Simulation summary

trigonal Al2InN3 [P-3m1] (under 3 GPa pressure) was studied in PET-MAD-S 1.6 (machine-learned potential), where its V/N equals 9.6 Å3/atom.

hexagonal TiSe [P-6m2] (lattice parameters set to TiS values) was studied in r²SCAN, where its lowest zone-center optical phonon frequency (negative if imaginary) equals 350.2 1/cm.

Within LAK, monoclinic In2Ag2Se3S [Pm] (remark: doubtful: it includes the strain energy of another functional's geometry) is found to have an AgInS2–AgInSe2 mixing energy (Pmn21 endmembers as reference) of -2.537 meV atom⁻¹.

cubic FeSi [Pm-3m] was studied in MVS, where its near-Fermi-level density of states (DOS, window half-width ≈ 0.2 eV) equals 0.401 states/eV per atom and its average v_F equals 1.777 10⁵ m/s.

rhombohedral Ca4N2HI [R-3m] was studied in r²SCAN, where its ρ equals 3.397 g/cc, its mean distance to the closest neighbouring atom equals 2.585 Å, its unit-cell edge length a equals 3.698 Å, its lattice constant c equals 39.16 Å and its average distance from the I site to its 6 nearest neighbors equals 3.263 Å.

monoclinic Al2GaInSb3As [Cm] was studied in optB88-vdW, where its calculated E_gap equals 0.00 eV.

Within AM05, orthorhombic RuTa2Ti [Immm] is found to have a V/N of 15.9 Å3/atom.

Pd2AgZn [Fm-3m] (at 4 GPa) was studied in GGA-PBEsol, where its near-Fermi-level density of states (DOS, window half-width ≈ 0.2 eV) equals 0.184 states/eV per atom and its average v_F equals 9.663 10⁵ m/s.

Within LDA, cubic Rb2SCl6 [Fm-3m] is found to have a V/N of 24.0 Å3/atom.

orthorhombic Bi2CsF7 [Cmmm] (+1.5% uniaxial deformation along [001], cell otherwise fixed) was studied in r²SCAN, where its calculated E_gap equals 4.11 eV.

Within r²SCAN, tetragonal MgGaZn2Li [I-4m2] is found to have a ρ of 4.082 g/cc, a mean distance to the closest neighbouring atom of 2.633 Å, a unit-cell edge length a of 3.967 Å, a lattice constant c of 11.98 Å and an average distance from the Mg site to its 8 nearest neighbors of 2.744 Å.

Y2InAl [Amm2] was studied in MS1, where its V/N equals 26.9 Å3/atom.

Hg2ZnSe3 [P3m1] (at 2 GPa) was studied in HSE, where its V/N equals 26.3 Å3/atom.

Within r2SCANh, rhombohedral Sc3YO6 [R-3] is found to have a calculated E_gap of 5.66 eV.

orthorhombic B3AlP3As [Pmm2] was studied in GFN1-xTB (tight binding) (remark: without LO-TO splitting), where its highest Γ-point phonon frequency equals 710 1/cm.

ScPd2Cu [P4/mmm] was studied in LDA, where its near-Fermi-level density of states (DOS, window half-width ≈ 0.2 eV) equals 0.383 states/eV per atom and its average v_F equals 2.398 10⁵ m/s.